Computed values

Crystal; Case; Method; Principal component of A(¹⁴N) with the smallest absolute value [MHz]; Principal component of A(¹⁴N) with the second-largest magnitude [MHz]; ¹⁴N HFC tensor principal value of greatest magnitude [MHz]; Core-polarization contribution to the ¹⁴N isotropic hyperfine coupling constant [MHz]
beta-Si₃N₄; native Si interstitial, charge -3, spin 1/2, about C3h symmetry, nucleus: N with 3 Si at 1.70 to 1.81 Å, 3.01 Å from the atom with the most spin, mean of 6 alike; HSE06; 2.40; 2.57; 7.31; -1.38
GaN; Ga monovacancy complexed with a Ge substitutional on Ga, charge -1, spin 1/2, about Cs symmetry, nucleus: N with 3 Ga at 1.92 Å, with the most spin; HSE06; -1.08; -1.08; 115; -39.4